Simulation summary

| Crystal | Space group | Case | Theory | Remark | Result |
|---|---|---|---|---|---|
| NbW₂MoS₈ (niobium tungsten molybdenum sulfide) | Pm, monoclinic | - | HLE17 | - | theoretical energy gap 0.00 eV |
| Ge10Sn3SiC2 | Cm | - | GGA-PBEsol | - | volume 21.4 Å^3/atom |
| Co₂Sr₃O₄Cl₂ | - | thin (101)-oriented layer, around 8 Å in thickness | PBEsol+DMFT | - | theoretical energy gap 1.95 eV |
| MgAlGaTe₄ (magnesium aluminum gallium telluride) | C2, monoclinic | - | GGA-PBEsol | - | effective mass of electrons 0.45 m_e |
| SrCoGe2O6 | C2/c | (001) surface, 7.9 Å film | HSE06 | - | specific surface energy 0.80 J m⁻² |
| (11-20)-oriented Ba₄SSe₃ surface | R-3m, rhombohedral | 9.2 Å slab | SOGGA | - | electron affinity 2.01 eV |
| Na₂Sb₂SeS₃ | Pm, monoclinic | - | r²SCAN | - | formation energy -0.75 eV atom⁻¹ |
| B11 TiAg | P4/nmm | Bi substituting for Ti, 1 in 16 | HSE06 | - | substitutional energy 0.87 eV |
| (110)-oriented B1 strontium sulphide surface | - | 6.3 Å slab | MS2 | - | electron affinity 2.09 eV |
| Li₂TlCl₃ (lithium thallium chloride) | Immm, orthorhombic | (010) surface, 10.2 Å slab | LDA | doubtful: it includes the strain energy of another functional's geometry | specific surface energy 0.22 J m⁻² |
| KBiS2 | P-3m1 | neutral Bi-on-S antisite, 36-atom cell | r²SCAN | - | largest local magnetic moment (spin contribution) 0.256 μ_B |
| WMo₃ intermetallic | Fm-3m, cubic | (110) surface, 4.4 Å slab | EAM (force field) | - | specific surface energy 2.28 J m⁻² |
| Hf₂NiC (hafnium nickel carbide) | Cmcm, orthorhombic | (110) surface, 16.4 Å slab | mBEEF | - | work function 3.37 eV |
| Au₈Al₃ intermetallic | R-3c, rhombohedral | - | r²SCAN | - | formation energy -0.28 eV atom⁻¹ |
| TiSi | Cmmm | Zr substituting for Ti, 1 in 16 | r²SCAN | - | density of electronic states g(E) within roughly 0.4 eV on either side of the Fermi level 0.550 states/eV per atom |
| AuBi₂As (gold bismuth arsenide) | R3m, rhombohedral | - | HSE06 | - | density of electronic states g(E) within roughly 0.4 eV on either side of the Fermi level 0.373 states/eV per atom |
| Sr2Ti2O5 | P4/mmm | neutral O vacancy (site 1 of 2), 36-atom cell | PBEsol+DMFT | - | largest persistent d-electron local moment in the paramagnet 0.227 μ_B; largest instantaneous d-electron local moment 1.362 μ_B |
| La₂PdCu₃As₄ (lanthanum palladium copper arsenide) | P-4m2, tetragonal | neutral interstitial O atom (Oᵢ), supercell of 30 atoms | HISS | - | density of electronic states g(E) within roughly 0.4 eV on either side of the Fermi level 0.209 states/eV per atom |
| Cd5ZnTe6 | P31m | (10-10) surface, 20.4 Å film | HSE06 | - | theoretical energy gap 1.96 eV |
| Ti₂PdSi₂ (titanium palladium silicide) | C2/m, monoclinic | neutral Pd-on-Ti antisite defect (Pd_Ti) (site 1 of 2), supercell of 30 atoms | BEEF-vdW | - | density of electronic states g(E) within roughly 0.4 eV on either side of the Fermi level 0.595 states/eV per atom |
| HfZr₃N₂ (hafnium zirconium nitride) | Amm2, orthorhombic | (010) surface, 7.6 Å slab | GGA-PBEsol | - | specific surface energy 2.28 J m⁻² |
| TiNb₂Al₂ intermetallic | P4/mbm, tetragonal | Ti-site Mn (Mn_Ti), 1 of 6 replaced | GGA-PBEsol | - | substitutional energy 1.11 eV |
| W₁₁Mo₅ intermetallic | Pm, monoclinic | neutral Mo monovacancy (V_Mo) (site 3 of 4), supercell of 32 atoms | GGA-PBEsol | - | density of electronic states g(E) within roughly 0.4 eV on either side of the Fermi level 0.512 states/eV per atom |
| PdSe₆Br₂ | P-1, triclinic | Br-site S (S_Br), 1 of 6 replaced | DD-r2SCANH | doubtful | theoretical largest gap near EF 0.871 eV |
| Pd₆CuZn₂ intermetallic | Fmmm, orthorhombic | (100) surface, 4.0 Å slab | HSEsol | - | density of electronic states g(E) within roughly 0.2 eV on either side of the Fermi level 0.263 states/eV per atom |
| ZrRhAg₂ intermetallic | I4/mmm, tetragonal | - | GGA-PBEsol | - | C13 111.8 GPa; C33 217.4 GPa; C44 78.37 GPa; isotropic Poisson ratio (VRH) 0.338; polycrystalline longitudinal sound velocity 4.835 km/s; transverse acoustic velocity vT in polycrystalline form 2.390 km/s |
| Si2CGe | Pmc21 | neutral Si vacancy (site 4 of 4), 32-atom cell, from the pure elements | r²SCAN | - | formation energy E_f 1.93 eV |
| BaMgAuGa₂ intermetallic | Imm2, orthorhombic | (100) surface, 6.7 Å slab | HSE06 | doubtful | density of electronic states g(E) within roughly 0.2 eV on either side of the Fermi level 0.478 states/eV per atom |
| ZrZn₃ intermetallic | Pm-3m, cubic | Zr-site Sc (Sc_Zr), 1 of 8 replaced | optB88-vdW | doubtful: it includes the strain energy of another functional's geometry | substitutional energy -0.04 eV |
| Ti₃VPd₈ intermetallic | C2/m, monoclinic | - | HSE06 | - | density of electronic states g(E) within roughly 0.4 eV on either side of the Fermi level 0.429 states/eV per atom; near-EF spin polarization -4.06 %; largest local magnetic moment (spin contribution) 2.074 μ_B |
| TiSi2NbC4 | P3m1 | - | r2SCAN+rVV10 | - | density of electronic states g(E) within roughly 0.4 eV on either side of the Fermi level 0.257 states/eV per atom |
| PtAg | Pmmn | (010) surface, 9.4 Å film | r²SCAN | doubtful: the cells may differ in a second way, such as a distortion that only some of them made, so their differences needn't come from the stated change | work function 4.95 eV |